| Compound | Symmetry | Functional | Rms displacement along one axis at 298 K (Ca) [Å] | Rms displacement along one axis at 298 K (Ta) [Å] | Rms displacement along one axis at 298 K (Mo) [Å] | Rms displacement along one axis at 298 K (O) [Å] |
|---|---|---|---|---|---|---|
| monoclinic MoTaCa2O6 | P21/c | r2SCAN+U | 0.082 | 0.053 | 0.053 | 0.080 |